| crystal | space group | system | functional | remark | ΔEf [eV] |
|---|---|---|---|---|---|
| calcium scandium palladium arsenide Ca2ScPd3As4 | P-4m2 | neutral As vacancy defect (site 2 of 3), 40-site supercell, all Δμ = 0 relative to the elemental phases | DFT-PBEsol | - | 0.8 |
| hafnium zirconium titanium sulfide Hf2ZrTiS8 | P3m1 | neutral S vacancy defect (site 6 of 8), 36-site supercell, all Δμ = 0 relative to the elemental phases | HSE06+D3(BJ) | doubtful: it includes the strain energy of another functional's geometry | 2.1 |